Computed values

r2SCAN meta-GGA predicts that an O atom (neighbours Ga at 1.84 Å (which has 4 O), Ga at 1.96 Å (3 O), Zn at 2.10 Å (4 O), Ga at 2.33 Å (5 O); 2.71 Å from the defect) at an O vacancy (charge +1; the missing O was bonded to 1 In and 2 Ga; nearest metals Ga at 1.7 Å, In at 2.7 Å, Ga at 2.9 Å, Ga at 3.0 Å and Zn at 3.1 Å) in amorphous In-Ga-Zn oxide (In:Ga:Zn = 1:2:1) (remark: not checked against measurements; a learned potential made the glass; this form is never the stable one in HSE06) has an isotropic ¹⁷O hyperfine coupling of -59.6 MHz, a principal ¹⁷O hyperfine value (smallest in size) of -49.9 MHz, a principal ¹⁷O hyperfine value (middle in size) of -50.0 MHz and a principal ¹⁷O hyperfine value (largest in size) of -78.9 MHz. transition-state theory on r2SCAN+rVV10 predicts that a free-standing h-BN monolayer with one N vacancy and one Ne atom on its surface (the relaxed defect's two sides differ, and one is called the upper) (remark: not checked against measurements; rough, by a factor of ten or more; no tunnelling) has a log10 of the rate of crossing the barrier through the sheet in s⁻¹ (per opening, from the gas at 1 bar, 25 °C) of -96.3, a log10 of the prefactor for crossing the barrier through the sheet in s⁻¹ (per opening, from the gas at 1 bar, 25 °C) of 5.3, a log10 of the rate of crossing the barrier through the sheet in s⁻¹ (per opening, from the gas at 1 bar, 400 °C) of -39.3 and a log10 of the prefactor for crossing the barrier through the sheet in s⁻¹ (per opening, from the gas at 1 bar, 400 °C) of 5.7. a collision-limit estimate on ωB97M(2)//PBE0-D3(BJ) predicts that the gas-phase reaction SnCl3(OH) → SnCl2(OH) + Cl (remark: not checked against measurements) has a log10 of an upper bound on the high-pressure rate constant in s⁻¹ (200 °C) of -22.3, a log10 of an upper bound on the high-pressure rate constant in s⁻¹ (300 °C) of -15.4 and a log10 of an upper bound on the high-pressure rate constant in s⁻¹ (400 °C) of -10.6. r2SCAN ΔSCF on r2SCAN+rVV10 geometries gives a Hf atom (in C6H18HfN3; bonded to 3 N, and to 2 W of the surface) of the adsorbed product of the step Hf(NMe2)4 → Hf(NMe2)3* + NMe2* on pristine tungsten (110) substrate (coverage 0.88 × 10¹⁴ cm⁻²) (remark: not checked against measurements; the product may have lower forms; less sure for a transition metal in a compound) a core-level Hf 4f7/2 binding-energy shift (relative to Hf bonded to 4 N in gaseous Hf(NMe2)4, after adding the adsorbate-free surface's work function) of -0.43 eV, an initial-state part of the Hf 4f7/2 shift (relative to Hf bonded to 4 N in gaseous Hf(NMe2)4, after adding the adsorbate-free surface's work function) of 2.17 eV and a final-state (screening) part of the Hf 4f7/2 shift (relative to Hf bonded to 4 N in gaseous Hf(NMe2)4, after adding the adsorbate-free surface's work function) of -2.60 eV.